[HSE06] PbRu15C64O64 [C2/m]: calculated E_g^dir = 1.28 eV, calculated E_g (with SOC) = 1.15 eV
[r2SCAN0] triclinic GeO32Zr15 [#1]: ρ = 6.15 g/cm3, E_compound − E_competing phases = 52 meV per atom
[r2SCAN+rVV10] CaC2 [I4/mmm]: total magnetic moment per atom = 0.00 Bohr magnetons per atom
[HSE06 with spin-orbit coupling] triclinic AlBi15O24 [#1]: HSE06 band-gap energy (SOC included) = 3.15 eV, spin splitting at the top of the valence band with the HSE06 hybrid functional = 0.000 meV, VBM k-linear spin-splitting strength (HSE06+SOC) = 0.08 eV Å, Rashba-like share of the spin pattern at the top of the valence band (HSE06 hybrid functional) = 20 %, proportion of spin along one axis at the top of the valence band (HSE06 functional) = 94 %, overall weight of one spin axis in the VB-edge spin texture with the HSE06 hybrid functional = 94 %
[r²SCAN] monoclinic O6TiZr2 [#14], (10-1)-oriented surface: specific surface energy = 1.12 J m-2
[r2SCAN+rVV10] LaRhGe [P4/nmm], no spin: mean atomic volume = 21.6 Å^3/atom
[r²SCAN] orthorhombic calcium zirconate [#62], (121)-oriented surface: specific surface energy = 1.37 J m-2
[r²SCAN] half-Heusler BiMgNi, (100)-oriented surface, no spin: work function Φ = 4.06 eV
[r²SCAN] Cs2Ba2(CO3)3 [I213]: ρ = 4.30 g/cm3, E_compound − E_competing phases = -2 meV per atom, cohesive energy = 5.60 eV/atom
[r2SCAN+rVV10] ZnNb12Se16 [P-1]: calculated electronic band gap = 0.00 eV
[r²SCAN] LuO3V perovskite: formation energy = -3.27 eV/atom
[r2SCAN+rVV10] tetragonal GeZr3 [#86]: G = 58 GPa, modulus of elasticity = 150 GPa